First-principles data

vdW-DF gives La2Cu2GeAl in P-6m2 (on the lattice of La2Cu2GeSn) an average DOS within approximately ±0.2 eV of the Fermi level of 0.858 states/eV per atom.

TM predicts that trigonal GaAlNAs in #156 has an average DOS within approximately ±0.2 eV of the Fermi level of 0.140 states/eV per atom.

DFT-HSE06 gives orthorhombic CaGe in #63 ((001) plane strained biaxially by +3%, remaining dimensions unchanged) an average DOS within approximately ±0.2 eV of the Fermi level of 0.319 states/eV per atom, a ΔE vs. the undeformed cell of 15.62 meV/atom and a mean biaxial stress (tension positive) of 3.063 GPa.

DFT-r2SCAN predicts that rhombohedral MnFe2Pt in #166 (remark: not the ground state) has an average DOS within approximately ±0.2 eV of the Fermi level of 0.658 states/eV per atom, a mean Fermi velocity ⟨vF⟩ of 4.024 10⁵ m/s, a spin polarization near the Fermi level of -49.44 % and a highest spin moment of any atom of 3.563 μB.